Computed values

U2Ni12P7 (space group P-6)
functional: r2SCAN
average U Bader charge: 1.59 e
average Ni Bader charge: 0.11 e
average P Bader charge: -0.65 e